First-principles data

When a freestanding sheet of Sn2ZrPtS4Se4 (uniaxial strain of +1.5% in the sheet plane, transverse to the shortest primitive vector) is calculated with DFT-r2SCAN, the strain energy per atom is 1.937 meV/atom and the uniaxial stress (tension positive) is 1.032 N/m.
When Hg4MgSeTe4 (space group I-4) (+1.5% uniaxial strain along [110]) is calculated with MACE-MPA-0 (machine-learned potential), the average volume per atom is 35.4 Å^3/atom.
We ran MACE-MPA-0 (machine-learned potential) on Hg2BiBr (space group P3m1) and found that its average volume per atom is 33.7 Å^3/atom.
When a freestanding sheet of TiSTe (under an in-plane biaxial strain of -1%) is calculated with RPBE (remark: doubtful), the density of states N(E) averaged over approximately E_F ± 0.2 eV is 0.412 states/eV per atom.